Simulation summary

formula  theory  shortest bond from adsorbate O to surface Ni [Å]  C-H bond length within the adsorbate [Å]  C-O bond length within the adsorbate [Å]  O-H bond length within the adsorbate [Å]
CH$_3$OH* on Ni(111)  rev-vdW-DF2  2.10  1.10  1.45  0.98